Simulation summary

* trigonal Na<sub>4</sub>PNF<sub>2</sub> (space group P3m1): PBE+D3(BJ) DOS within ~0.2 eV of E<sub>F</sub> 0.192 states/eV per atom
* tetragonal AuHf<sub>2</sub> (space group I4/mmm): PBEsol DOS within ~0.2 eV of E<sub>F</sub> 0.361 states/eV per atom, Fermi velocity averaged over the Fermi surface 4.939 10⁵ m/s
* rhombohedral SiSn (space group R-3m): r2SCAN DOS within ~0.2 eV of E<sub>F</sub> 0.196 states/eV per atom, Fermi velocity averaged over the Fermi surface 4.463 10⁵ m/s
* MnGa<sub>2</sub>S<sub>4</sub> (manganese gallium sulfide), 2D form: PW91 DOS within ~0.2 eV of E<sub>F</sub> 0.286 states/eV per atom, spin polarization around the Fermi energy 14.60 %, highest spin magnetic moment among all atomic sites 3.889 μB